DFT results

Q: What does ωB97M-V/SMD//B3LYP-D4 with no outer waters give for [Fe(NH<sub>3</sub>)<sub>2</sub>(OH)(H<sub>2</sub>O)<sub>2</sub>]⁺ dissolved in water (trigonal bipyramidal, quintet)?
A: The net atomic charge of iron from intrinsic atomic orbitals is 1.37 e, the mean IAO partial charge per coordinated ammonia molecule is 0.13 e, the hydroxide ligand IAO charge is -0.76 e, the average IAO charge per water ligand is 0.07 e, the IAO partial charge of the most positively charged hydrogen atom is 0.428 e and the spin density condensed to the iron atom is 3.75.

Task: estimate the transition-state theory on HSE06-D3(BJ)//r2SCAN+rVV10 result for tetrakis(ethylmethylamido)hafnium adsorbed on a full inhibitor layer of butanal (bound by butanal → C4H8O*; 0.9 per nm²) on amorphous Si<sub>3</sub>N<sub>4</sub> surface with 4.3 NH<sub>2</sub> nm⁻² and 4.3 NH nm⁻² (surface cell area 1.16 nm²) (remark: not checked against measurements; crowded by its periodic images; one patch of a glass that a learned potential made; the slab has a lower form; with estimated vibrations).
Answer: Arrhenius E<sub>a</sub> for molecular desorption at 250 °C 1.31 eV, log10(k<sub>des</sub>/s⁻¹) for molecular desorption at 150 °C 4.8, log10(k<sub>des</sub>/s⁻¹) for molecular desorption at 250 °C 7.8 and log10(k<sub>des</sub>/s⁻¹) for molecular desorption at 350 °C 9.8

Q: What does HSE06 give for Cd on C's site in C (space group Fd-3m) (in its lowest form at each charge)?
A: The ε(+1/0) − E<sub>VBM</sub> at ΔV/V = -1.5% (hydrostatic) is 1.613 eV, the ε(+1/0) − E<sub>VBM</sub> at ΔV/V = +1.5% (hydrostatic) is 1.587 eV, the defect level (+1/0) above E<sub>v</sub> with -2% biaxial strain in the (001) plane, in the energetically preferred orientation is 1.306 eV, the defect level (+1/0) above E<sub>v</sub> with +2% biaxial strain in the (001) plane, in the energetically preferred orientation is 1.220 eV and the CTL (+1/0) from the valence band edge at -1% strain, [110] uniaxial loading, most favourable orientation is 1.510 eV.

Q: What does RPBE//rev-vdW-DF2 give for Ru(C6H6)(chd) adsorbed on Ru(0001) (chd: 1,3-cyclohexadiene) (remark: the same calculation in rev-vdW-DF2 missed its lab check)?
A: The adsorption energy (negative values indicate binding) is 0.20 eV and the E<sub>form</sub> (ref. Ru(s), CH<sub>4</sub>(g), H<sub>2</sub>(g)) is 15.53 eV.